TiTaW (space group No. 156) by PBEsol → lowest q = 0 optical phonon frequency ν_opt (minus sign if imaginary) 138.9 cm⁻¹
La2FeCoO6 (space group R-3) by PBEsol → lowest q = 0 optical phonon frequency ν_opt (minus sign if imaginary) 54.37 cm⁻¹
V3CrAl2C2 (space group No. 156) by SevenNet-l3i5 (machine-learned potential) → lowest q = 0 optical phonon frequency ν_opt (minus sign if imaginary) 67.45 cm⁻¹
KNaGe2As2 (space group No. 156) by PBEsol → lowest q = 0 optical phonon frequency ν_opt (minus sign if imaginary) 42.61 cm⁻¹
InAu7Ge2 (space group No. 139) by MACE-MPA-0 (machine-learned potential) → lowest q = 0 optical phonon frequency ν_opt (minus sign if imaginary) 20.87 cm⁻¹
Fe3Ni4 (space group No. 71) by PET-OMat-S (machine-learned potential) → lowest q = 0 optical phonon frequency ν_opt (minus sign if imaginary) 81.06 cm⁻¹
Sc2InAl2N5 (space group No. 44) by PBEsol → lowest q = 0 optical phonon frequency ν_opt (minus sign if imaginary) -65.97 cm⁻¹
SrPtZn (space group P-62m) by PET-OMat-S (machine-learned potential) → lowest q = 0 optical phonon frequency ν_opt (minus sign if imaginary) 37.40 cm⁻¹
V4WIr5 (space group No. 123) by PET-OMat-S (machine-learned potential) → lowest q = 0 optical phonon frequency ν_opt (minus sign if imaginary) 49.45 cm⁻¹
MgPt2Ga (space group No. 194) by PET-OMat-S (machine-learned potential) → lowest q = 0 optical phonon frequency ν_opt (minus sign if imaginary) 49.14 cm⁻¹
Ni2AgIn2 (space group P3m1) by PET-OMat-S (machine-learned potential) → lowest q = 0 optical phonon frequency ν_opt (minus sign if imaginary) 89.30 cm⁻¹
RuCo2Ni2Al5 (space group No. 38) by PBEsol → lowest q = 0 optical phonon frequency ν_opt (minus sign if imaginary) 88.72 cm⁻¹
NaAgF2 (space group No. 166) by PBEsol → lowest q = 0 optical phonon frequency ν_opt (minus sign if imaginary) 91.35 cm⁻¹
YCu4Zn2 (space group I4/mmm) by PET-MAD-S 1.6 (machine-learned potential) → lowest q = 0 optical phonon frequency ν_opt (minus sign if imaginary) 101.7 cm⁻¹
WPtNi2 (space group I-4m2) by MACE-MPA-0 (machine-learned potential) → lowest q = 0 optical phonon frequency ν_opt (minus sign if imaginary) 137.9 cm⁻¹
MnCuGa (space group No. 194) by SevenNet-0 (machine-learned potential) → lowest q = 0 optical phonon frequency ν_opt (minus sign if imaginary) 47.97 cm⁻¹
Zr2CrZn (space group No. 123) by PET-OMat-S (machine-learned potential) → lowest q = 0 optical phonon frequency ν_opt (minus sign if imaginary) 99.35 cm⁻¹
Ba2CuZn (space group No. 194) by WC → lowest q = 0 optical phonon frequency ν_opt (minus sign if imaginary) 25.06 cm⁻¹
Fe6PdNi5 (space group No. 65) by EAM (force field) → lowest q = 0 optical phonon frequency ν_opt (minus sign if imaginary) 122.3 cm⁻¹
Co5Pt4 (space group No. 139) by MEAM (force field) → lowest q = 0 optical phonon frequency ν_opt (minus sign if imaginary) 103.2 cm⁻¹
Bi2Sb4SeTe8 (space group No. 8) by PET-OMat-S+D3(BJ) (machine-learned potential) → lowest q = 0 optical phonon frequency ν_opt (minus sign if imaginary) 32.34 cm⁻¹
Hf2Sn (space group No. 140) by PBEsol → lowest q = 0 optical phonon frequency ν_opt (minus sign if imaginary) 38.60 cm⁻¹
Pd3Cu7 (space group C2/m) by PBEsol → lowest q = 0 optical phonon frequency ν_opt (minus sign if imaginary) 80.19 cm⁻¹
Mg2Sc2MnS6 (space group No. 12) by PET-OMat-S (machine-learned potential) → lowest q = 0 optical phonon frequency ν_opt (minus sign if imaginary) 80.43 cm⁻¹
VSnS4 (space group No. 14) by PET-OMat-S (machine-learned potential) → lowest q = 0 optical phonon frequency ν_opt (minus sign if imaginary) -28.26 cm⁻¹
Sc3NiZn2 (space group No. 65) by PBEsol → lowest q = 0 optical phonon frequency ν_opt (minus sign if imaginary) 25.65 cm⁻¹
Cu2CdIn2Se5 (space group No. 8) by SevenNet-l3i5 (machine-learned potential) → lowest q = 0 optical phonon frequency ν_opt (minus sign if imaginary) 36.38 cm⁻¹
CaZn4Al2 (space group I4/mmm) by MACE-MPA-0 (machine-learned potential) → lowest q = 0 optical phonon frequency ν_opt (minus sign if imaginary) 75.33 cm⁻¹
Ca2CdI6 (space group No. 12) by PET-MAD-S 1.6+D3(BJ) (machine-learned potential) → lowest q = 0 optical phonon frequency ν_opt (minus sign if imaginary) 30.82 cm⁻¹
Zr2V3Pt (space group P63/mmc) by PBEsol → lowest q = 0 optical phonon frequency ν_opt (minus sign if imaginary) 88.68 cm⁻¹
VMoP2 (space group No. 164) by PET-MAD-S 1.6 (machine-learned potential) → lowest q = 0 optical phonon frequency ν_opt (minus sign if imaginary) 214.8 cm⁻¹
Cu3AsTe4 (space group No. 31) by PET-OMat-S (machine-learned potential) → lowest q = 0 optical phonon frequency ν_opt (minus sign if imaginary) 31.76 cm⁻¹